First-principles data

[transition-state theory on PBEsol] lone Ir atom adsorbed on Pt(111) with both in-plane lattice constants expanded by 3% (remark: not checked against measurements; functionals disagree on its spin): k_hop per path along the easiest direction (T = 25 °C) = 19 s⁻¹, k_hop per path along the easiest direction (T = 100 °C) = 3600 s⁻¹, k_hop per path along the easiest direction (T = 250 °C) = 1.4e+06 s⁻¹, k_hop per path along the easiest direction (T = 400 °C) = 3.7e+07 s⁻¹
[transition-state theory on rev-vdW-DF2 with r2SCAN+rVV10's prefactor] a single B adatom on bare NiSi(010), in the setting Pnma, whose b is the shortest axis (remark: the same calculation in r2SCAN+rVV10 missed its lab check on barriers; a lower route may have been missed; it lies within the top layers, so is no ordinary adatom; probably depends on the cell's size; the thin slab distorts; the surface is metastable, as it has a lower form): k_hop per path along the easiest direction (T = 25 °C) = 18 s⁻¹, k_hop per path along the easiest direction (T = 100 °C) = 4300 s⁻¹, k_hop per path along the easiest direction (T = 250 °C) = 2.2e+06 s⁻¹, k_hop per path along the easiest direction (T = 400 °C) = 6.8e+07 s⁻¹
[transition-state theory on PBEsol with r2SCAN+rVV10's prefactor] single Co adatom on Cu(100) with Ga in a quarter of its top layer (remark: not checked against measurements; the added element's arrangement is assumed): k_hop per path along the easiest direction (T = 25 °C) = 0.050 s⁻¹, k_hop per path along the easiest direction (T = 100 °C) = 31 s⁻¹, k_hop per path along the easiest direction (T = 250 °C) = 47000 s⁻¹, k_hop per path along the easiest direction (T = 400 °C) = 2.7e+06 s⁻¹
[transition-state theory on r2SCAN+rVV10] a single Ir adatom on monolayer 1T-HfS2 (remark: this method missed its lab check on barriers; a lower route may have been missed; the prefactor is assumed, and may be tenfold off): k_hop per path along the easiest direction (T = 25 °C) = 150000 s⁻¹, k_hop per path along the easiest direction (T = 100 °C) = 6.5e+06 s⁻¹, k_hop per path along the easiest direction (T = 250 °C) = 5e+08 s⁻¹, k_hop per path along the easiest direction (T = 400 °C) = 6e+09 s⁻¹
[transition-state theory on PBEsol] a single Cu adatom on one layer of pseudomorphic Co on Rh(111) (remark: not checked against measurements; the added element's arrangement is assumed): k_hop per path along the easiest direction (T = 25 °C) = 5.1e+10 s⁻¹, k_hop per path along the easiest direction (T = 100 °C) = 1.1e+11 s⁻¹
[transition-state theory on RPBE] a single Zr adatom on Ni(100) (remark: the same calculation in r2SCAN+rVV10 missed its lab check on barriers; the adatom is metastable, as it's lower once it enters or rearranges the surface): k_hop per path along the easiest direction (T = 25 °C) = 650 s⁻¹, k_hop per path along the easiest direction (T = 100 °C) = 53000 s⁻¹, k_hop per path along the easiest direction (T = 250 °C) = 8e+06 s⁻¹, k_hop per path along the easiest direction (T = 400 °C) = 1.3e+08 s⁻¹
[transition-state theory on PBEsol] a single Co adatom on two layers of pseudomorphic Ti on Ta(110) (remark: not checked against measurements; functionals disagree on its spin; the added element's arrangement is assumed): k_hop per path along the easiest direction (T = 25 °C) = 1.9e+07 s⁻¹, k_hop per path along the easiest direction (T = 100 °C) = 2e+08 s⁻¹, k_hop per path along the easiest direction (T = 250 °C) = 2.9e+09 s⁻¹, k_hop per path along the easiest direction (T = 400 °C) = 1.3e+10 s⁻¹
[transition-state theory on HSE06//r2SCAN+rVV10 with r2SCAN+rVV10's prefactor] single Ti adatom on monolayer h-BN under 3% of biaxial tension (remark: the same calculation in r2SCAN+rVV10 missed its lab check on barriers): k_hop per path along the easiest direction (T = 25 °C) = 9.1e+08 s⁻¹, k_hop per path along the easiest direction (T = 100 °C) = 5.2e+09 s⁻¹, k_hop per path along the easiest direction (T = 250 °C) = 3.8e+10 s⁻¹, k_hop per path along the easiest direction (T = 400 °C) = 1.1e+11 s⁻¹
[transition-state theory on RPBE with r2SCAN+rVV10's prefactor] lone Nb ad-atom directly on ZrN(100), with no layer in between (remark: the same calculation in r2SCAN+rVV10 missed its lab check on barriers; the program warned about an electronic state): k_hop per path along the easiest direction (T = 25 °C) = 2.1e-07 s⁻¹, k_hop per path along the easiest direction (T = 100 °C) = 0.0015 s⁻¹, k_hop per path along the easiest direction (T = 250 °C) = 40 s⁻¹, k_hop per path along the easiest direction (T = 400 °C) = 11000 s⁻¹
[transition-state theory on HSE06//r2SCAN+rVV10 with r2SCAN+rVV10's prefactor] a single Co adatom on monolayer MoSe2 (remark: the same calculation in r2SCAN+rVV10 missed its lab check on barriers; assumes that the spin changes freely along the path): k_hop per path along the easiest direction (T = 25 °C) = 3.2e+11 s⁻¹, k_hop per path along the easiest direction (T = 100 °C) = 8.2e+11 s⁻¹
[transition-state theory on RPBE with r2SCAN+rVV10's prefactor] Os adatom on Ru(0001) (remark: the same calculation in r2SCAN+rVV10 missed its lab check on barriers): k_hop per path along the easiest direction (T = 25 °C) = 37 s⁻¹, k_hop per path along the easiest direction (T = 100 °C) = 5900 s⁻¹, k_hop per path along the easiest direction (T = 250 °C) = 1.9e+06 s⁻¹, k_hop per path along the easiest direction (T = 400 °C) = 4.8e+07 s⁻¹
[transition-state theory on RPBE with r2SCAN+rVV10's prefactor] single Cu_ad on Cu-substituted Al(111) (top-layer Cu atomic fraction 0.25) (remark: not checked against measurements; the adatom is partly embedded, or the surface buckles under it; the added element's arrangement is assumed): k_hop per path along the easiest direction (T = 25 °C) = 3600 s⁻¹, k_hop per path along the easiest direction (T = 100 °C) = 240000 s⁻¹, k_hop per path along the easiest direction (T = 250 °C) = 2.9e+07 s⁻¹, k_hop per path along the easiest direction (T = 400 °C) = 4.2e+08 s⁻¹
[transition-state theory on RPBE with r2SCAN+rVV10's prefactor] Mn adatom on Mg(0001) (remark: the same calculation in r2SCAN+rVV10 missed its lab check on barriers; only a scale, as the barrier is under 3 kT): k_hop per path along the easiest direction (T = 25 °C) = 1e+12 s⁻¹, k_hop per path along the easiest direction (T = 100 °C) = 1.1e+12 s⁻¹, k_hop per path along the easiest direction (T = 250 °C) = 1.2e+12 s⁻¹, k_hop per path along the easiest direction (T = 400 °C) = 1.3e+12 s⁻¹
[transition-state theory on RPBE with r2SCAN+rVV10's prefactor] isolated Mn adatom on O-terminated TiN(111) (a full O monolayer in place of the next N layer) (remark: the same calculation in r2SCAN+rVV10 missed its lab check on barriers; an idealized termination): k_hop per path along the easiest direction (T = 25 °C) = 1.3e+06 s⁻¹, k_hop per path along the easiest direction (T = 100 °C) = 3e+07 s⁻¹, k_hop per path along the easiest direction (T = 250 °C) = 1.1e+09 s⁻¹, k_hop per path along the easiest direction (T = 400 °C) = 8e+09 s⁻¹
[transition-state theory on PBEsol with r2SCAN+rVV10's prefactor] single Hf adatom supported on a WSe₂ monolayer sheet (remark: the same calculation in r2SCAN+rVV10 missed its lab check on barriers; the adatom is metastable, as it's lower once it enters or rearranges the surface): k_hop per path along the easiest direction (T = 25 °C) = 0.49 s⁻¹, k_hop per path along the easiest direction (T = 100 °C) = 210 s⁻¹, k_hop per path along the easiest direction (T = 250 °C) = 210000 s⁻¹, k_hop per path along the easiest direction (T = 400 °C) = 9.5e+06 s⁻¹
[transition-state theory on PBEsol with r2SCAN+rVV10's prefactor] isolated Ag adatom on strained Mo(110) (in-plane εxx = εyy = −1.5%) (remark: not checked against measurements): k_hop per path along the easiest direction (T = 25 °C) = 5.3e+08 s⁻¹, k_hop per path along the easiest direction (T = 100 °C) = 2.3e+09 s⁻¹, k_hop per path along the easiest direction (T = 250 °C) = 1.2e+10 s⁻¹, k_hop per path along the easiest direction (T = 400 °C) = 2.9e+10 s⁻¹
[transition-state theory on r2SCAN+rVV10] N adatom on Ir(100) (remark: this method missed its lab check on barriers): k_hop per path along the easiest direction (T = 25 °C) = 4.8e+08 s⁻¹, k_hop per path along the easiest direction (T = 100 °C) = 2.9e+09 s⁻¹, k_hop per path along the easiest direction (T = 250 °C) = 2.1e+10 s⁻¹, k_hop per path along the easiest direction (T = 400 °C) = 6.5e+10 s⁻¹
[transition-state theory on PBEsol with r2SCAN+rVV10's prefactor] Cr adatom on Au(100) (remark: the same calculation in r2SCAN+rVV10 missed its lab check on barriers): k_hop per path along the easiest direction (T = 25 °C) = 0.15 s⁻¹, k_hop per path along the easiest direction (T = 100 °C) = 77 s⁻¹, k_hop per path along the easiest direction (T = 250 °C) = 91000 s⁻¹, k_hop per path along the easiest direction (T = 400 °C) = 4.6e+06 s⁻¹
[transition-state theory on r2SCAN+rVV10 with rev-vdW-DF2's prefactor] lone Ni ad-atom directly on RuO₂(110), with no layer in between (remark: this method missed its lab check on barriers; the slab's magnetism may be an artefact): k_hop per path along the easiest direction (T = 25 °C) = 1.5e+07 s⁻¹, k_hop per path along the easiest direction (T = 100 °C) = 1.8e+08 s⁻¹, k_hop per path along the easiest direction (T = 250 °C) = 3.3e+09 s⁻¹, k_hop per path along the easiest direction (T = 400 °C) = 1.6e+10 s⁻¹
[transition-state theory on r2SCAN+rVV10 with rev-vdW-DF2's prefactor] a single Ge adatom on bare cubic TaN(100), distorted (remark: this method missed its lab check on barriers; the slab's magnetism may be an artefact; a soft, vacancy-free slab, unlike the real crystal): k_hop per path along the easiest direction (T = 25 °C) = 1.5e-05 s⁻¹, k_hop per path along the easiest direction (T = 100 °C) = 0.043 s⁻¹, k_hop per path along the easiest direction (T = 250 °C) = 370 s⁻¹, k_hop per path along the easiest direction (T = 400 °C) = 57000 s⁻¹
[transition-state theory on HSE06//r2SCAN+rVV10 with r2SCAN+rVV10's prefactor] isolated P adatom on a 1T-SnS₂ monolayer (remark: the same calculation in r2SCAN+rVV10 missed its lab check on barriers): k_hop per path along the easiest direction (T = 25 °C) = 8.7e+07 s⁻¹, k_hop per path along the easiest direction (T = 100 °C) = 9.1e+08 s⁻¹, k_hop per path along the easiest direction (T = 250 °C) = 1.3e+10 s⁻¹, k_hop per path along the easiest direction (T = 400 °C) = 5.9e+10 s⁻¹
[transition-state theory on HSE06//r2SCAN+rVV10 with r2SCAN+rVV10's prefactor] isolated Mn adatom on a 1T-ZrS₂ monolayer (remark: the same calculation in r2SCAN+rVV10 missed its lab check on barriers; the program warned about an electronic state; may depend on the cell and k-mesh): k_hop per path along the easiest direction (T = 25 °C) = 370 s⁻¹, k_hop per path along the easiest direction (T = 100 °C) = 39000 s⁻¹, k_hop per path along the easiest direction (T = 250 °C) = 7.7e+06 s⁻¹, k_hop per path along the easiest direction (T = 400 °C) = 1.5e+08 s⁻¹
[transition-state theory on r2SCAN+rVV10] Ti adatom on Os(0001) (remark: this method missed its lab check on barriers): k_hop per path along the easiest direction (T = 25 °C) = 130000 s⁻¹, k_hop per path along the easiest direction (T = 100 °C) = 4.2e+06 s⁻¹, k_hop per path along the easiest direction (T = 250 °C) = 2.1e+08 s⁻¹, k_hop per path along the easiest direction (T = 400 °C) = 1.8e+09 s⁻¹
[transition-state theory on RPBE with r2SCAN+rVV10's prefactor] lone N ad-atom directly on NiAl(110), with no layer in between (remark: the same calculation in r2SCAN+rVV10 missed its lab check on barriers): k_hop per path along the easiest direction (T = 25 °C) = 7.7e-09 s⁻¹, k_hop per path along the easiest direction (T = 100 °C) = 0.00013 s⁻¹, k_hop per path along the easiest direction (T = 250 °C) = 8.5 s⁻¹, k_hop per path along the easiest direction (T = 400 °C) = 4000 s⁻¹